| Formula | Symmetry | System | Theory | Remark | Defect formation enthalpy ΔHf [eV] |
|---|---|---|---|---|---|
| cubic Cu (copper) | Fm-3m | neutral O interstitial defect (O_{i}), relative to the pure elements, supercell of 27 atoms | MACE-MPA-0 (machine-learned potential) | - | 0.0 |
| tetragonal AlGaP2 | P-4m2 | neutral Ga vacancy (V_{Ga}) (site 2 of 2), relative to the pure elements, supercell of 24 atoms | DFT-PBE | - | 4.4 |
| orthorhombic palladium diselenide | - | neutral Li interstitial defect (Li_{i}), in the selenium-rich limit, using a cell of 24 atoms | DFT (r2SCAN) | doubtful: it includes the strain energy of another functional's geometry | -0.5 |
| monoclinic Al2Se3 (dialuminum triselenide) | Cc | neutral Se vacancy (V_{Se}) (site 3 of 3), in the selenium-rich limit, using a cell of 30 atoms | PET-OMat-S (machine-learned potential) | - | 2.3 |
| monoclinic SnPtS2Te2 | Cm | neutral Pt vacancy (V_{Pt}), relative to the pure elements, supercell of 24 atoms | DFT-PBE | doubtful: it includes the strain energy of another functional's geometry | 1.7 |
| rhombohedral Li2TaNbO6 | R3 | neutral Ta vacancy (V_{Ta}), relative to the pure elements, supercell of 40 atoms | DFT-PBEsol | - | 17.0 |
| rhombohedral MgZnO2 | R-3m | neutral Mg on the Zn site (Mg_{Zn}), 28-atom supercell under -1.5% (0001) biaxial strain ({111} of the parent cubic lattice), pure-element chemical potentials | DFT (LDA) | doubtful: it includes the strain energy of another functional's geometry | -2.7 |
| CsI | Fm-3m | neutral I vacancy, 32-atom cell, Cs-rich | DFT-PBE | doubtful: it includes the strain energy of another functional's geometry | 0.4 |
| zinc-blende indium monophosphide | - | neutral P vacancy (V_{P}), in the indium-rich limit, using a cell of 32 atoms | MACE-MPA-0 (machine-learned potential) | - | 1.4 |
| Bi4O4Cl3Br | Amm2 | neutral Bi vacancy (site 2 of 3), 24-atom cell, from the pure elements | DFT-PBE | doubtful | 6.8 |
| monoclinic In6P4SbAs | Pm | neutral In vacancy (V_{In}) (site 1 of 6), relative to the pure elements, supercell of 24 atoms | DFT-PBE | doubtful: it includes the strain energy of another functional's geometry | 3.4 |
| hexagonal ScRuP | P-62m | neutral Sc vacancy (V_{Sc}), relative to the pure elements, supercell of 27 atoms | PET-MAD-S 1.6 (machine-learned potential) | - | 3.2 |
| rhombohedral TaAl | R-3m | neutral Al vacancy (V_{Al}), in the tantalum-rich limit, using a cell of 32 atoms | DFT-PBE | doubtful | 2.4 |
| monoclinic Ti2SiGe | C2/m | neutral Ti on the Ge site (Ti_{Ge}), relative to the pure elements, supercell of 32 atoms | DFT (r2SCAN) | doubtful: it includes the strain energy of another functional's geometry | 0.1 |
| monoclinic Sn3GeO8 | P2/m | neutral O vacancy (V_{O}) (site 1 of 4), relative to the pure elements, supercell of 24 atoms | SevenNet-0 (machine-learned potential) | - | 3.9 |
| monoclinic KO3Cl | - | neutral K vacancy (V_{K}), relative to the pure elements, supercell of 40 atoms | DFT (r2SCAN) | doubtful: it includes the strain energy of another functional's geometry | 6.0 |
| kalsilite (KAlSiO4) | P63 | neutral native Al interstitial (Al_{i}), relative to the pure elements, supercell of 42 atoms | DFT-PBEsol | - | 3.3 |
| rock-salt yttrium monoantimonide | - | neutral Li interstitial defect (Li_{i}), in the yttrium-rich limit, using a cell of 32 atoms | LAK | doubtful: it includes the strain energy of another functional's geometry | 0.4 |
| rhombohedral CdPtF6 | R-3 | neutral native Pt interstitial (Pt_{i}), relative to the pure elements, supercell of 32 atoms | DFT (LDA) | doubtful: it includes the strain energy of another functional's geometry | 2.6 |
| W3MoS2Se6 | P3m1 | neutral Mo-on-W antisite (site 3 of 3), 36-atom cell, from the pure elements | PET-OMAD-S+D3(BJ) (machine-learned potential) | - | -0.3 |
| rhombohedral Co4GeSi3 | R3 | neutral Si on the Ge site (Si_{Ge}), relative to the pure elements, supercell of 32 atoms | LAK | doubtful: it includes the strain energy of another functional's geometry | -0.9 |
| hexagonal BeTiB | P-6m2 | neutral Ti on the Be site (Ti_{Be}), relative to the pure elements, supercell of 24 atoms | MACE-MPA-0 (machine-learned potential) | - | 3.8 |
| monoclinic Ge3Si3N8 | Pm | neutral Si vacancy (V_{Si}) (site 3 of 3), relative to the pure elements, supercell of 28 atoms | revPBE+D3(BJ) | doubtful: it includes the strain energy of another functional's geometry | 11.2 |
| rhombohedral TaSiC2 | R3m | neutral Ta vacancy (V_{Ta}), relative to the pure elements, supercell of 28 atoms | LAK | doubtful: it includes the strain energy of another functional's geometry | 2.8 |